Computed values

deposition of rhodium on Rh(100) by thermal ALD cycles of Rh(CF3COCHCOCF3)(CO)2/O2, doses: 10 Pa for 2 s then 100 Pa for 10 s, with 5 s purges, hfac: hexafluoroacetylacetonate / a mean-field microkinetic model on r²SCAN+rVV10//rev-vdW-DF2 (worse than guessing on published processes) (remark: this model missed its lab check; depends on steps whose barriers are unknown; the model has no sink for the precursor's carbon, so any that stays limits growth; saturation is unsure, as dense layers rebuild the surface; no growth of Rh, with solid Rh2O3 favoured; that may be false, as this functional puts deposition too far uphill) / net Rh growth per cycle (200 °C): 0.00 atoms/nm² / net Rh growth per cycle (300 °C): 0.072 atoms/nm² / net Rh growth per cycle (400 °C): 0.032 atoms/nm²
thermal ALD of RhSi on Si-terminated MnP-type RhSi(011) (axes b < a < c) from [RhCl(CO)2]2, then SiH2I2, doses: 10 Pa for 2 s then 100 Pa for 10 s, with 5 s purges / a mean-field microkinetic model on RPBE//rev-vdW-DF2 (worse than guessing on published processes) (remark: this model missed its lab check; growth from the precursor alone may be false; the model has no sink for the precursor's carbon, so any that stays limits growth; some by-products' volatility is assumed; saturation is unsure, as dense layers rebuild the surface; no growth of RhSi; that may be false, as this functional puts deposition too far uphill) / net Rh growth per cycle (100 °C): 0.0077 atoms/nm²